When a Hf atom occupying a Ni lattice site in Ni$_{3}$Si (space group Pm-3m) (chemical potentials bounded by the elemental phases or spontaneous vacancy formation, competing compounds not considered) is calculated with r²SCAN (remark: not checked against measurements), the heat of solution of bulk hafnium at the Ni-rich limit is 0.78 eV and the heat of solution of bulk hafnium at the Si-rich limit is 0.20 eV. When an extra Fe atom in fluorosilicate glass (SiOF) with 7% F (q = 0, average of the lowest-energy sites of the cells) is calculated with PBEsol on r²SCAN geometries (remark: not checked against measurements; the glass is a bond-switching model), the solution energy relative to bulk Fe is 4.32 eV and the insertion energy relative to an isolated Fe atom is -1.34 eV. We ran HSE06 on r²SCAN geometries on an extra Ti atom in amorphous HfO2 (charge +3, Fermi level at mid-gap, mean over cells' lowest sites) (remark: not checked against measurements; a learned potential made the glass; the glass settled further in some cells) and found that its insertion energy relative to an isolated Ti atom is -7.58 eV. We ran PBEsol on r²SCAN geometries on Zn on Zr's site in ZrC (space group Fm-3m) (rich limits set by the pure elements or spontaneous vacancies, ignoring other compounds) (remark: not checked against measurements) and found that its heat of solution of bulk zinc at the Zr-rich limit is 5.69 eV and its heat of solution of bulk zinc at the C-rich limit is 4.73 eV. When a B interstitial defect in Ta (space group Im-3m) (minimum-energy position, 6 Ta around B, α-B (rhombohedral) as the B source) is calculated with PBEsol on rescaled r²SCAN geometries (remark: the same calculation in r2SCAN missed its lab check on heats of solution), the dissolution energy neglecting zero-point vibrations is 0.21 eV. We ran r²SCAN+rVV10 on r²SCAN geometries on an extra Mo atom in amorphous MgSiO3 (charge 0, mean over cells' lowest sites) (remark: not checked against measurements; a learned potential made the glass) and found that its solution energy relative to bulk Mo is 3.96 eV and its insertion energy relative to an isolated Mo atom is -2.03 eV. When a K atom occupying a Ru lattice site in TiRu (space group Pm-3m) (chemical potentials bounded by the elemental phases or spontaneous vacancy formation, competing compounds not considered) is calculated with RPBE on r²SCAN geometries (remark: not checked against measurements), the heat of solution of bulk potassium at the Ru-rich limit is 7.56 eV and the heat of solution of bulk potassium at the Ti-rich limit is 6.08 eV. We ran PBEsol on r²SCAN geometries on Ga on N's site in Ti2N (space group P42/mnm) (remark: not checked against measurements) and found that its defect formation energy of dissolved Ga, chemical potentials set by bulk Ga and N$_{2}$ is 6.96 eV. When a Ga atom occupying an Al lattice site in AlRh (space group Pm-3m) (chemical potentials bounded by the elemental phases or spontaneous vacancy formation, competing compounds not considered) is calculated with RPBE on r²SCAN geometries (remark: not checked against measurements), the heat of solution of bulk gallium at the Rh-rich limit is -1.04 eV and the heat of solution of bulk gallium at the Al-rich limit is 0.54 eV. When a B interstitial defect in Al$_{3}$Ru$_{2}$ (space group I4/mmm) (energetically preferred site, B with 2 Al and 4 Ru neighbors, B$_{2}$H$_{6}$ as the B source, H$_{2}$ released) is calculated with RPBE on rescaled r²SCAN geometries (remark: not checked against measurements), the dissolution energy neglecting zero-point vibrations is 1.05 eV and the ZPE-corrected solution energy (ZPE from r2SCAN) is 0.75 eV. We ran PBEsol on r²SCAN geometries on Cu on Al's site in Ni2Al3 (space group P-3m1) (the lowest of the inequivalent sites) (remark: not checked against measurements) and found that its heat of solution of copper (references: bulk Cu and bulk Al) is 1.30 eV. When a Zn atom occupying a Ni lattice site in NiSi$_{2}$ (space group Fm-3m) (chemical potentials bounded by the elemental phases or spontaneous vacancy formation, competing compounds not considered) is calculated with optB86b-vdW on r²SCAN geometries (remark: not checked against measurements), the heat of solution of bulk zinc at the Ni-rich limit is 2.96 eV and the heat of solution of bulk zinc at the Si-rich limit is 1.98 eV. When an Ni atom dissolved interstitially in amorphous AlN (q = 0, average of the lowest-energy sites of the cells) is calculated with DD-PBE0 on r²SCAN geometries (remark: not checked against measurements; a learned potential made the glass), the insertion energy relative to an isolated Ni atom is -2.72 eV. When a Ti atom occupying an Al lattice site in Al$_{2}$Au (space group Fm-3m) is calculated with r²SCAN (remark: not checked against measurements), the heat of solution of titanium (references: bulk Ti and bulk Al) is 0.49 eV. When a Bi atom occupying a N lattice site in Nb$_{2}$N (space group P-31m) (most stable of the symmetry-inequivalent sites) is calculated with RPBE on r²SCAN geometries (remark: not checked against measurements), the defect formation energy of dissolved Bi, chemical potentials set by bulk Bi and N$_{2}$ is 9.91 eV. We ran r²SCAN on a Li atom occupying a Ti lattice site in TiC (space group Fm-3m) (remark: not checked against measurements) and found that its heat of solution of lithium (references: bulk Li and bulk Ti) is 6.02 eV. We ran PBEsol on rescaled r²SCAN geometries on sulfur trapped by the silicon vacancy in ZrSi$_{2}$ (space group Cmcm) (lowest-energy Si site, S coordinated by 8 Si and 4 Zr, vacancy formation energy included, S referenced to S$_{2}$ gas and Si to the pure element) (remark: not checked against measurements) and found that its dissolution energy neglecting zero-point vibrations is -0.27 eV and its ZPE-corrected solution energy (ZPE from r2SCAN) is -0.25 eV. We ran r²SCAN+rVV10 on r²SCAN geometries on an extra Sn atom in amorphous Si2N2O (charge +2, Fermi level at mid-gap, mean over cells' lowest sites) (remark: not checked against measurements; a learned potential made the glass; the guest binds to a flaw of the glass in some cells) and found that its solution energy relative to bulk Sn is 2.64 eV and its insertion energy relative to an isolated Sn atom is -0.75 eV. We ran optB86b-vdW on r²SCAN geometries on a Sc atom occupying a Ni lattice site in NiSi (space group Pnma) (remark: not checked against measurements) and found that its heat of solution of scandium (references: bulk Sc and bulk Ni) is 1.88 eV. We ran PBE0-D3(BJ) on r²SCAN+rVV10 geometries on one H2O molecule in amorphous ZrSiO4 (at one cell's lowest site, centred 2.35 Å from the nearest atom of the undisturbed glass, closest contact H to O 1.55 Å) (remark: not checked against measurements; a learned potential made the glass; for the intact gas, which may also react with the glass) and found that its dissolution energy (referenced to the free gas, negative if favorable) is -1.29 eV. We ran PBEsol on r²SCAN geometries on a Cr atom occupying a Nb lattice site in NbN (space group P-6m2) (chemical potentials bounded by the elemental phases or spontaneous vacancy formation, competing compounds not considered) (remark: not checked against measurements) and found that its heat of solution of bulk chromium at the Nb-rich limit is 1.87 eV and its heat of solution of bulk chromium at the N-rich limit is -0.79 eV. When a Nb interstitial defect in RuSi (space group Pm-3m) is calculated with optB86b-vdW on r²SCAN geometries (remark: not checked against measurements; it pushes an atom of Si off its site), the solution energy of Nb relative to bulk Nb is 6.48 eV. When an Si atom dissolved interstitially in amorphous Ni$_{55}$W$_{45}$ (largest-void insertion with ionic relaxation, mean of the per-site values) is calculated with PBEsol on r²SCAN geometries (remark: not checked against measurements; a learned potential made the glass), the solution energy relative to bulk Si is -1.18 eV and the E$_{sol}$ at the saddle point of the easiest hop, referenced to bulk Si is 0.38 eV. When a Mn atom occupying a N lattice site in TaN (space group P-6m2) is calculated with RPBE on r²SCAN geometries (remark: not checked against measurements), the defect formation energy of dissolved Mn, chemical potentials set by bulk Mn and N$_{2}$ is 7.10 eV. We ran rev-vdW-DF2 on r²SCAN+rVV10 geometries on one triplet O2 molecule in Sc$_{2}$O$_{3}$ with an amorphous structure (lowest-energy solute site in one amorphous cell, centred 1.09 Å from the nearest atom of the solute-free host, minimum solute–host separation r(O–Sc) = 2.15 Å) (remark: not checked against measurements; a learned potential made the glass; bonds of the glass change; the search can miss sites where the gas takes an electron or reacts; the gas is partly an ion, which semilocal DFT favours; some of the gas's spin passes to the glass) and found that its dissolution energy (referenced to the free gas, negative if favorable) is 1.76 eV. We ran RPBE on rescaled r²SCAN geometries on Cl trapped at a vacancy of Si in Ni2Si (space group Pnma) (Cl next to 9 Ni, including the vacancy's formation, Cl taken from HCl with release of H2, removed Si referred to the pure element) (remark: not checked against measurements) and found that its dissolution energy neglecting zero-point vibrations is 4.71 eV and its ZPE-corrected solution energy (ZPE from r2SCAN) is 4.70 eV. We ran PBE0-D3(BJ) on r²SCAN+rVV10 geometries on one H2O molecule in As$_{2}$Se$_{3}$ with an amorphous structure (lowest-energy solute site in one amorphous cell, centred 2.62 Å from the nearest atom of the solute-free host, minimum solute–host separation r(H–Se) = 2.44 Å) (remark: not checked against measurements; a learned potential made the glass) and found that its dissolution energy (referenced to the free gas, negative if favorable) is -0.51 eV. When an extra Tl atom in fluorosilicate glass (SiOF) with 7% F (charge state +1, E$_{F}$ at midgap, averaged over the lowest-energy site of each cell) is calculated with r²SCAN+rVV10 on r²SCAN geometries (remark: not checked against measurements; the glass is a bond-switching model), the solution energy relative to bulk Tl is -0.35 eV and the insertion energy relative to an isolated Tl atom is -2.71 eV. We ran r²SCAN on a Pt atom occupying a vanadium lattice site in AlV$_{2}$C (space group P6$_{3}$/mmc) (remark: not checked against measurements) and found that its heat of solution of platinum (references: bulk Pt and bulk V) is 1.76 eV. We ran r²SCAN on sulfur trapped by the nitrogen vacancy in ZrN (space group Fm-3m) (S coordination: 6 Zr, incl. E$_{f}$(V_N) vs. elemental N, S source: H$_{2}$S, H$_{2}$ released) (remark: not checked against measurements) and found that its dissolution energy neglecting zero-point vibrations is 2.81 eV and its dissolution energy including zero-point vibrational energy is 2.75 eV. When an Rh atom dissolved interstitially in amorphous Zn$_{2}$SiO$_{4}$ (charge state +3, E$_{F}$ at midgap, averaged over the lowest-energy site of each cell) is calculated with PBEsol on r²SCAN geometries (remark: not checked against measurements; a learned potential made the glass), the solution energy relative to bulk Rh is 2.16 eV and the insertion energy relative to an isolated Rh atom is -4.51 eV. When a Be interstitial defect in Ti$_{2}$CN (space group I4$_{1}$/amd) (atomically ordered alloy) is calculated with optB86b-vdW on r²SCAN geometries (remark: not checked against measurements), the solution energy of Be relative to bulk Be is 3.22 eV.